First-principles data

crystal	case	method	remark	electron binding energy of occupied level 7, numbered downward from the highest with degenerate levels taken together [eV]	electron binding energy of occupied level 8, numbered downward from the highest with degenerate levels taken together [eV]	electron binding energy of occupied level 9, numbered downward from the highest with degenerate levels taken together [eV]	electron binding energy of occupied level 10, numbered downward from the highest with degenerate levels taken together [eV]	electron binding energy of occupied level 11, numbered downward from the highest with degenerate levels taken together [eV]	electron binding energy of occupied level 12, numbered downward from the highest with degenerate levels taken together [eV]
gaseous Ni(C2Me2)(CO)2	name: (2-butyne)dicarbonylnickel	G0W0@ωB97X-D3(BJ)//ωB97X-D3(BJ)	not checked against measurements	10.3	14.6	14.7	14.8	14.8	14.9